First-principles data

| formula | case | functional | remark | log10 of the reactive sticking probability at 300 °C, assuming no blocking by the layer |
|---|---|---|---|---|
| reaction MoH2Cp2* → MoHCp2* + H* on Mo(110) precovered with 1.1 (Cp) per nm² | periodic surface cell of 1.75 square nanometres | harmonic transition-state theory on RPBE//rev-vdW-DF2 | the barrier may be far too high, as the path may not begin at the reactant's lowest pose; only an estimate, as no saddle converged; may be too fast, as any rise to the separated fragments isn't counted | 0.0 |